DFT results

Ca2CuNiSi4 in Imm2 by SOGGA → electronic density of states near the Fermi level (within about 0.4 eV) 0.288 states/eV per atom
cobalt(II) telluride in P4/nmm, Cl atom occupying a Te lattice site (ClTe), site fraction 1/16 by DFT (LDA) → electronic density of states near the Fermi level (within about 0.4 eV) 1.032 states/eV per atom